DFT results

Calculations on Ag2AlSbS4 (space group P1) with r2SCAN (remark: signs depend on the cell's orientation) yield a piezoelectric stress constant (e31) of -0.11 C/m2, a piezoelectric stress constant (e32) of -0.50 C/m2, a piezoelectric stress constant (e33) of -0.36 C/m2, a piezoelectric stress constant (e34) of -0.43 C/m2, a piezoelectric stress constant (e35) of -0.52 C/m2 and a piezoelectric stress constant (e36) of -0.17 C/m2.
With r2SCAN, we obtain for La2NTeF (space group I-4m2, no. 119) (remark: signs depend on the cell's orientation) a piezoelectric stress constant (e15) of 0.62 C/m2 and a piezoelectric stress constant (e31) of -0.15 C/m2.
With r2SCAN+rVV10 and r2SCAN, we obtain for BaBi2F12 (space group P1, no. 1) (remark: signs depend on the cell's orientation) a piezoelectric stress constant (e31) of -0.14 C/m2, a piezoelectric stress constant (e32) of 0.00 C/m2, a piezoelectric stress constant (e33) of -0.29 C/m2, a piezoelectric stress constant (e34) of 0.20 C/m2, a piezoelectric stress constant (e35) of 0.37 C/m2 and a piezoelectric stress constant (e36) of -0.08 C/m2.
With r2SCAN, we obtain for BaS3O9 (space group P21, no. 4) (remark: signs depend on the cell's orientation) a piezoelectric stress constant (e14) of 0.00 C/m2, a piezoelectric stress constant (e16) of -0.03 C/m2, a piezoelectric stress constant (e21) of 0.11 C/m2, a piezoelectric stress constant (e22) of 0.05 C/m2, a piezoelectric stress constant (e23) of 0.08 C/m2 and a piezoelectric stress constant (e25) of -0.04 C/m2.